Simulation summary

1. SrAsH (P2$_{1}$/m), (110) surface, 9.5 Å thick layer: DFT-PBEsol surface energy 0.37 J/m²